Q: What does r²SCAN give for V3MnIr4 (Cmmm)?
A: The enthalpy of formation is -0.54 eV/atom.